RPBE predicts that diffusion of the pair of substitutional Cl and a vacancy on Cu sites along the (112)[1-10] symmetric tilt grain boundary in θ-CuAl2 (remark: not checked against measurements; the defect's lowest form includes an antisite, and might come apart) has a point-defect segregation energy from bulk CuAl₂ (negative if exothermic) of -1.21 eV.